shorted metal-ferroelectric-metal structure of Pca2_1 HfO2(001) with Ti-terminated TiN(111) as top and bottom electrodes, 8 cation planes thick, rock-salt TiN strained to fit the film, abrupt single-domain model, polarization counted from cubic fluorite, with 1/2 O added and 1/2 H added for each outermost cation at its top interface, polarized away from the top interface by RPBE on r2SCAN+rVV10 geometries (remark: not checked against measurements; includes any change in the interface's reconstruction) => hydroxylation energy of the stoichiometric interface relative to O2 and H2 at 0 K, uncorrected -4.85 eV per OH added